Computed values

Ba3O18Pb3Sr2Ta4 (space group P-6) by r2SCAN+rVV10 → enthalpy of formation -2.87 eV/atom
I6MgPb2 (space group C2/m), +1.5% [010] uniaxial strain by PET-MAD-S 1.6+D3(BJ) (machine-learned potential) (remark: without LO-TO splitting) → ω_max(Γ) 205 cm⁻¹
HgCdSe2 (space group P3m1), on the lattice of HgZnSe2 by TASK → calculated E_gap 0.77 eV
ordered PtSi0.5Ge1.5 (space group P3m1) by HSE06 → lowest zone-centre optic mode frequency (negative when imaginary) 13.18 cm⁻¹
MgAuAgIn (space group F-43m) by HSE06 → enthalpy of formation -0.32 eV/atom
Sc3InN4 (space group I4/mmm), -1% uniaxial strain along [001] by PET-OMAD-S (machine-learned potential) → mean atomic volume 11.4 Å³ per atom
PdAg2 (space group P-3m1) by r²SCAN → volumetric mass density 10.91 g cm⁻³, mean nearest-neighbour distance 2.820 angstrom, a 2.852 angstrom, unit cell dimension c 6.962 angstrom, average nearest-neighbor distance at the 12-coordinate Ag site 2.855 angstrom
Mg3SeO2 (space group Cmc21) by r²SCAN → mean atomic volume 15.1 Å³ per atom
AuMgRbSe2 (space group Cmme) by GW (G0W0 from PBE) → calculated E_gap 3.12 eV
BaGeO6Te (space group P-6c2) by SevenNet-l3i5 (machine-learned potential) → enthalpy of formation -1.80 eV/atom
CaOSeZn (space group P6_3mc) by PBEsol → electron effective mass 0.20 mₑ
CsCu3SSe (space group P3m1) by PBEsol → bulk modulus 19 GPa
Cs2NaLiZn2O4 (space group Cm) by PBEsol → G_VRH 22.31 GPa, Young's modulus (Voigt–Reuss–Hill average) 57.41 GPa, Poisson's ratio from the Hill-averaged bulk and shear moduli 0.287, aggregate compressional wave velocity V_P 3.839 km s⁻¹, transverse wave speed c_T in a polycrystalline solid 2.099 km s⁻¹
AuMgPtSc (space group F-43m), in the unit cell of MgScPtCu by HSE06 → average DOS within approximately ±0.2 eV of the Fermi level 0.384 states/eV per atom, mean Fermi speed 10.17 10⁵ m/s
YCO3F (space group P-62m) by r²SCAN → mean atomic volume 10.8 Å³ per atom
wurtzite Si0.5Ge0.5, pressurized to 3 GPa by PBEsol on HSE06 bands+SOC (remark: doubtful: the k-mesh, or the interpolation on it, may be too coarse) → Tr(μ_h)/3 at room temperature 6073 cm2/V·s, hole mobility in the ab plane at room temperature 7806 cm2/V·s, mobility of holes in the c direction at room temperature 2607 cm2/V·s